DFT results

trigonal ZrSiC2 (P3m1, trigonal); GGA-PBE (remark: doubtful: the cell is unstable against strain in DFT); shear modulus (VRH average) 31.32 GPa; Young's modulus E in the Hill approximation 88.15 GPa; C11 270.5 GPa; C12 90.13 GPa; C13 96.83 GPa; C33 322.6 GPa
scacchite (MnCl2); r2SCAN+rVV10 (remark: not the ground state); shear modulus (VRH average) 12.99 GPa; Young's modulus E in the Hill approximation 33.13 GPa; C11 69.52 GPa; C12 22.28 GPa; C13 10.31 GPa; C33 26.10 GPa